{"compound": "ScNb₂Rh₉", "space_group": "P4/mmm", "system": "platinum dopant on a rhodium site (PtRh) (site 4 of 4), dopant: Pt, 5.56%", "method": "PBEsol", "N(E) within ~0.4 eV of EF [states/eV per atom]": 0.772}
{"compound": "Y₆RhTe₂", "space_group": "P31m", "system": "neutral native tellurium interstitial (Teᵢ), 27 atoms/cell", "method": "HSE06", "N(E) within ~0.4 eV of EF [states/eV per atom]": 0.603}
{"compound": "Cu₂RhI₆", "space_group": "R3̄", "method": "r2SCAN+D3(BJ)", "N(E) within ~0.4 eV of EF [states/eV per atom]": 0.844}
{"compound": "TaW₃S₅Se₃", "space_group": "P3m1", "method": "HSE06+D3(BJ)", "N(E) within ~0.4 eV of EF [states/eV per atom]": 0.153}
{"compound": "Sc₄PdNi₂Cu", "space_group": "R3̄m", "method": "vdW-DF3-opt1", "N(E) within ~0.4 eV of EF [states/eV per atom]": 0.732}
{"compound": "BaMgZnGa₂", "space_group": "I4̄m2", "system": "aluminum dopant on a gallium site (AlGa), dopant: Al, 25%", "method": "HSE06", "N(E) within ~0.4 eV of EF [states/eV per atom]": 0.385}
{"compound": "LaFe3Ge2", "space_group": "P63/mmc", "method": "PBEsol", "N(E) within ~0.4 eV of EF [states/eV per atom]": 0.838, "degree of spin polarisation around EF [%]": -22.08, "highest spin magnetic moment among all atomic sites [μB]": 2.476}
{"compound": "ZrNi₄Ag", "space_group": "F4̄3m", "system": "gold dopant on a silver site (AuAg), 1 out of 4", "method": "HSEsol", "N(E) within ~0.4 eV of EF [states/eV per atom]": 0.403}
{"compound": "Mg2Au2Ag", "space_group": "P4/mbm", "method": "vdW-DF2", "remark": "doubtful", "N(E) within ~0.4 eV of EF [states/eV per atom]": 0.328}
{"compound": "Pd₈Zn₃P₂", "space_group": "Cmmm", "method": "PBEsol", "N(E) within ~0.4 eV of EF [states/eV per atom]": 0.259}
{"compound": "ZrFe4Al8", "space_group": "I4/mmm", "system": "neutral Fe-on-Al antisite (12-fold site), 26-atom cell", "method": "HSE06", "N(E) within ~0.4 eV of EF [states/eV per atom]": 0.303, "degree of spin polarisation around EF [%]": -15.04, "net spin magnetization integrated over the cell [μB]": 19.52, "highest spin magnetic moment among all atomic sites [μB]": 2.923}
{"compound": "VWMoRu", "space_group": "F4̄3m", "method": "rSCAN", "N(E) within ~0.4 eV of EF [states/eV per atom]": 0.959}
{"compound": "Ti3Se2", "space_group": "I4/mmm", "system": "P substituting for Se, 1 in 10", "method": "HISS", "N(E) within ~0.4 eV of EF [states/eV per atom]": 0.400}
{"compound": "NaZr₂AsTe₂", "space_group": "R3̄m", "system": "neutral native tellurium interstitial (Teᵢ), 24 atoms/cell", "method": "MS-B86bl", "N(E) within ~0.4 eV of EF [states/eV per atom]": 0.277}
{"compound": "Sc₄AgCu₂Zn", "space_group": "R3̄m", "system": "neutral zinc vacancy (VZn), 32 atoms/cell", "method": "r2SCAN+SOC", "N(E) within ~0.4 eV of EF [states/eV per atom]": 0.791}
{"compound": "Sn₄S₃Se₄Te", "space_group": "Pm", "system": "neutral sulfur vacancy (VS) (site 1 of 3), 24 atoms/cell", "method": "rVV10", "N(E) within ~0.4 eV of EF [states/eV per atom]": 0.271}